Calculated properties

* rubidium lead fluoride RbPbF3 (P213, cubic): r2SCAN enthalpy of formation -2.65 eV per atom
* Ca-Pd-Al compound CaPd3Al2 (Imma, orthorhombic), no spin: r2SCAN enthalpy of formation -0.89 eV per atom
* Rb2AuTl (Cmcm): HSE06 enthalpy of formation -0.09 eV per atom
* Rb3Mo7S14F3 (P-6): r2SCAN+rVV10 enthalpy of formation -1.33 eV per atom
* Ca-Os-Al compound CaOs4Al8 (I4/mmm, tetragonal): r2SCAN enthalpy of formation -0.42 eV per atom
* zirconium cobalt copper silicide Zr3Co9CuSi6 (P6/mmm, hexagonal), no spin: r2SCAN enthalpy of formation -0.47 eV per atom
* silver iron oxide Ag9FeO10 (C2/m, monoclinic): r2SCAN+U enthalpy of formation -0.37 eV per atom
* zirconium beryllium silicide Zr3BeSi3 (Imm2, orthorhombic): r2SCAN enthalpy of formation -0.85 eV per atom
* sodium yttrium bromide Na3YBr6 (P21/c, monoclinic): r2SCAN enthalpy of formation -1.94 eV per atom
* a-type KCuF3: PBE enthalpy of formation -2.09 eV per atom
* Co-Ru-Be compound CoRuBe2 (Fm-3m, cubic): r2SCAN enthalpy of formation -0.18 eV per atom
* rhodium tin boride Rh3SnB (Pm-3m, cubic): PBE enthalpy of formation -0.38 eV per atom
* C54 TiGe2 (Fddd): r2SCAN enthalpy of formation -0.39 eV per atom
* gadolinium chloride Gd2Cl3 (C2/m, monoclinic): r2SCAN+rVV10 enthalpy of formation -2.19 eV per atom
* copper scandium sulfide Cu3ScS4 (R3m, rhombohedral): r2SCAN enthalpy of formation -0.77 eV per atom
* NeFeF3 (Pm-3m, cubic): r2SCAN+U enthalpy of formation -2.10 eV per atom
* V4O7(OH) (Pm, monoclinic): r2SCAN enthalpy of formation -2.47 eV per atom
* NaVWO6 (P3): r2SCAN enthalpy of formation -2.38 eV per atom
* RbZn4SbAs2 (P4/nmm, tetragonal): r2SCAN enthalpy of formation -0.33 eV per atom
* rubidium calcium rhodium phosphide RbCaRh4P4 (P4/mmm, tetragonal): r2SCAN enthalpy of formation -0.92 eV per atom
* lithium yttrium iron antimonide Li3Y3FeSb2 (P-62m, hexagonal): PBE enthalpy of formation -0.48 eV per atom
* manganese copper germanide MnCu3Ge2 (P-3m1, trigonal): r2SCAN+rVV10 enthalpy of formation 0.02 eV per atom
* lithium ruthenium rhodium silicide Li5Ru4Rh6Si5 (I4/mmm, tetragonal): r2SCAN enthalpy of formation -0.66 eV per atom
* EuSbO4 (P2/c): r2SCAN enthalpy of formation -2.28 eV per atom